Computed values

compound; space group; theory; field gradient Vzz (Hg) [×10²¹ V/m²]; field gradient's asymmetry (Hg); quadrupole coupling size (Hg) [MHz]; highest NQR line (Hg) [MHz]
CrHgTeO6; C2/c; r2SCAN; -47.2; 0.43; 442; 228